Formula; Case; Theory; Remark; Density [g/cm³]
La+P co-substituted HfO2 with the tetragonal P42/nmc structure (cation-site fractions: 6.25% La, 6.25% P); σ = 0, single SQS configuration, Hf28La2P2O64; r2SCAN+rVV10; the tetragonal cell is distorted, and is tetragonal only on average; 9.780